Cl at the Σ5 (310)[001] symmetric tilt grain boundary in bcc Mo, substituting for Mo, 6.37 solute atoms per nm² by LAK + Landauer transport (remark: the same calculation in r2SCAN missed its lab check on pure metals' clean boundaries; the solute changed the boundary's structure; may not be converged) → additional specific resistance due to the solute 0.805 fΩ m², specific resistance 1.51 fΩ m², mean electron reflectance 64.1 %, specific Landauer conductance (per unit area) 0.4252 ×10¹⁵ S/m²